{"formula": "TaNi2B4", "sg": "Immm", "xc": "HSE06", "minimum optical phonon frequency ω_min at the Γ point (imaginary modes negative) [cm-1]": 134.3}
{"formula": "barium nickelate (BaNiO3)", "sg": "Pm-3m", "xc": "PET-OMat-S (machine-learned potential)", "ω_max(Γ) of the simulation cell [cm-1]": 422.8}